DFT results

CuPtZr₄ (space group P4/mmm, #123) | r2SCAN+rVV10 | DOS near EF (about ±0.4 eV): 0.645 states/eV per atom
ordered ZrTe₀.₇₅Se₁.₂₅ (space group Cm, #8) | r2SCAN+rVV10 | DOS near EF (about ±0.4 eV): 0.137 states/eV per atom
Zr₆CN₅ (space group P3̄m1, #164), using the Ti₆CN₅ cell parameters | DFT-LDA | DOS near EF (about ±0.4 eV): 0.239 states/eV per atom
TiSi₄TaC₆ (space group P3m1, #156), biaxially strained by +2.4% in the (101̄0) plane | WC (remark: doubtful: the average over energy may be far from the value at the Fermi level itself, and can even change the other way) | DOS near EF (about ±0.4 eV): 0.187 states/eV per atom
Ni3Sb (space group P63/mmc) | WC | DOS near EF (about ±0.4 eV): 0.812 states/eV per atom
Pt₃S₄Te₂ (space group C2/m, #12) | rVV10 | DOS near EF (about ±0.4 eV): 0.272 states/eV per atom | shear modulus (VRH average): 25.64 GPa | Hill-averaged Young's modulus: 64.57 GPa | νH: 0.259 | polycrystalline P-wave velocity: 3.129 km s⁻¹ | polycrystalline transverse sound velocity: 1.784 km s⁻¹
In₈AuAg₃ (space group Pm3̄m, #221) | DFT-LDA | DOS near EF (about ±0.4 eV): 0.332 states/eV per atom | shear modulus (VRH average): 14.52 GPa | Hill-averaged Young's modulus: 40.72 GPa | excess enthalpy over a mechanical mixture of Fm3̄m AuIn₂ and Fm3̄m AgIn₂: 0.426 meV atom⁻¹ | νH: 0.402 | polycrystalline P-wave velocity: 3.166 km s⁻¹
HgZn₂Ge₃As₆ (space group C2, #5) | r2SCAN+SOC | DOS near EF (about ±0.4 eV): 0.101 states/eV per atom